First-principles data

[r2SCAN+rVV10 with HSE06 band edges] ZrN (100)/hexagonal CdSe (11-20) stack (remark: this method failed a lab check: a barrier's change between two metals on one substrate): n-type barrier height = -0.265 eV, p-type barrier height = 1.72 eV
[r2SCAN+rVV10 with HSE06 band edges] SnSe (111) (Cmcm)/trigonal Pr2O3 (01-11) heterointerface (remark: 4f levels left out): VBO (SnSe − Pr2O3) = 2.54 eV, CBO (SnSe − Pr2O3) = -2.17 eV
[HSE06 with spin–orbit coupling] ZnSe/In0.6875Ga0.3125P on Ge0.875Sn0.125(110) (remark: this method failed a lab check: barrier for electrons): CBO (In0.6875Ga0.3125P − ZnSe) = -0.0837 eV
[r2SCAN+rVV10 with HSE06 band edges] MgF2 (110)/Ag3AsS3 (11-20) heterointerface: VBO (MgF2 − Ag3AsS3) = -5.64 eV, CBO (MgF2 − Ag3AsS3) = 2.21 eV
[r2SCAN] CsLaCdSe3 [Cmcm]: electronic dielectric permittivity εel (r2SCAN meta-GGA) = 4.96
[r2SCAN+rVV10 with HSE06 band edges] NaTmS2 (10-14)/SrS (100) heterointerface (remark: 4f levels left out): VBO (NaTmS2 − SrS) = -0.287 eV, CBO (NaTmS2 − SrS) = -0.537 eV
[r2SCAN] orthorhombic Hf2N2Ti(130) slab [Immm, no. 71]: surface formation energy = 1.65 J/m2
[r2SCAN+rVV10 with HSE06 band edges] rhombohedral Ga2O3 (01-12)/cubic ZnS (110) heterointerface: VBO (Ga2O3 − ZnS) = -2.24 eV, CBO (Ga2O3 − ZnS) = -1.01 eV
[r2SCAN+rVV10] P-3m1 CaI2(0001) on C2/m Ga4GeO8(20-1): work of separation (WoS) = 0.179 J/m2, minimum interfacial distance = 2.45 Å, interface dipole = -0.337 eV
[HSE06] cubic ordered In0.875Ga0.125P [F-43m, no. 216]: computed bandgap energy = 1.41 eV
[r2SCAN+rVV10] BAsO4 (100) covered by ZrTe5 (021): minimum interfacial distance = 2.13 Å, interface dipole = -1.23 eV
[r2SCAN+rVV10] BiPO4 (10-10) covered by TiSi2 (001) (Cmcm): minimum interfacial distance = 1.71 Å